Calculated properties

crystal	symmetry	functional	elastic tensor component C13 [GPa]	elastic tensor component C33 [GPa]	elastic tensor component C44 [GPa]	VRH Poisson's ratio	empirically predicted hardness HV [GPa]	longitudinal sound velocity vl (polycrystalline) [km/s]
InAl2P2As	P3m1, #156	PBEsol	41.00	143.3	33.38	0.281	5.775	5.822